Computed values

Zr2RuAl3(10-11) surface (P6_3/mmc) (outermost layer Ru, subsurface 2 Al) was studied in r2SCAN, where its workfunction equals 4.1 eV.